Computed values

According to r2SCAN, LaCo2Al9 (P6/mmm) has a V/N of 18.5 A^3/atom. At the r2SCAN level, YPaO4 (C2/m) shows an ε_∞ of 4.98, a lowest zone-centre optical mode frequency of 85 cm⁻¹ and a maximum zone-center phonon frequency with LO-TO splitting of 658 cm⁻¹. At the r2SCAN level, Sn2Ir3O10 (Cmmm) shows a computed bandgap energy of 0.00 eV. According to r2SCAN, Ag11AuV12F72 (P2/m) has a magnetic moment per atom of 0.00 Bohr magnetons per atom. According to r2SCAN, B4Hf2N3Sc3 (P3m1) has a rigidity modulus of 200 GPa and a modulus of elasticity in tension of 465 GPa. According to r2SCAN, CaCs6Ge8(210) (Pa-3) has a surface energy per unit area of 0.27 J/m². According to G0W0 with spin-orbit coupling, magnesium gallium oxide (Pnma) has a computed bandgap energy of 5.63 eV. According to r2SCAN, AlBeGa4Ir6(031) (P21) has a surface energy per unit area of 1.97 J/m². According to r2SCAN, a V_Cu (q = 0) center in enargite-type copper selenophosphate (Cu-rich) has a formation enthalpy of -0.04 eV. At the r2SCAN level, BaNi8Al10 (P4/mmm) shows a V/N of 14.9 A^3/atom. Measurements on PdSi (Pnma) find a formation enthalpy of -57.7 kJ/mol, or -0.299 eV/atom (298 K). At the r2SCAN+rVV10 level, MnP-type palladium monosilicide shows an E_f of -0.52 eV atom⁻¹. According to r2SCAN, La4O12Si3 (I-43d) (remark: with most of the surface rearranged) has a flatness of the crystal's equilibrium form of 1, an equilibrium crystal shape (ECS) elongation of 1 and a sphericity Ψ of the equilibrium particle shape of 0.96. According to HSE06, CsGaO8S2 (P-3) has a computed minimum direct band gap of 7.31 eV. In experiments on CaO11Ta4 (P6322), the density is 7.54 g/cm³ (calciotantite). According to r2SCAN, CaO11Ta4 (P6322) has a crystallographic density D_x of 7.58 g/cm³, an E_hull (compound itself excluded from the hull) of -13 meV atom⁻¹ and a cohesive energy E_c of 7.29 eV atom⁻¹. According to HSEsol, P3RbTh2 (P-3m1) has an E_f of -1.28 eV atom⁻¹. At the r2SCAN+rVV10 level, Mg3Mn2(CN2)5 (C2/m) shows a magnetic moment per atom of 0.00 Bohr magnetons per atom. According to r2SCAN, the (001) surface of SnTe (Pnma) has a surface energy per unit area of 0.17 J/m². At the r2SCAN level, B3KMgO6 (C2221) shows an E_f of -2.56 eV atom⁻¹. Experiment gives GeS2 (amorphous) a shear modulus of 6.06 GPa (glass, listed for glass transition range) and a Young's modulus of 20 GPa. At the r2SCAN+rVV10 level, germanium(IV) sulfide (P-3m1) shows a rigidity modulus of 26 GPa and a modulus of elasticity in tension of 65 GPa. When Gd4O7S3Si2 (I41/amd) is measured, the density is 6.21 g/cm³ (calculated from X-ray cell). At the r2SCAN level, Gd4O7S3Si2 (I41/amd) shows a crystallographic density D_x of 6.19 g/cm³, an E_hull (compound itself excluded from the hull) of -12 meV atom⁻¹ and a cohesive energy E_c of 6.52 eV atom⁻¹. According to r2SCAN, Al6Cu7Rh (R3m) has a compression modulus of 150 GPa. According to r2SCAN, Mn3MoN4 (I-42m) has a rigidity modulus of 51 GPa and a modulus of elasticity in tension of 136 GPa. At the RPBE level, Au9K2Mg (Pmmm) (remark: +1.76 eV on another face) shows a ΔE_O (RPBE) of 1.25 eV. At the HSE06 level, Al3Ba2CsLa4O22Ta2Ti2 (P21/c) shows a computed minimum direct band gap of 3.75 eV.